compound & space group & theory & lowest optical phonon frequency at Γ (imaginary shown as negative) [cm-1] \\
\hline
orthorhombic W$_2$MoSi$_6$ & Fmmm, no. 69 & PET-OMat-S (machine-learned potential) & 137.6 \\
rhombohedral Ga$_5$P$_2$As$_2$Sb & R3m, no. 160 & MACE-MPA-0 (machine-learned potential) & 39.14 \\